Calculated properties

r²SCAN+rVV10//rev-vdW-DF2 gives dissociation of adsorbed H2 into 2 adsorbed H atoms on Mo(321) at an O precoverage of 10.8 nm⁻² (A = 1.11 nm²) (remark: the same calculation in rev-vdW-DF2 missed its lab check on clean surfaces' barriers; the clean surface's value is doubtful) a difference in gas-referenced transition-state energy between the covered and clean surfaces (covered − clean) of 0.16 eV.